With DFT (PBEsol), we obtain for a (010) slab of Cd2OS (Cm, monoclinic) (7.7 Å thick layer) an ionization energy of 5.90 eV.
Calculations on a (010) slab of double perovskite YSr2SbO6 (11.7 Å thick layer) with DFT (PBEsol) yield an ionization energy of 5.71 eV.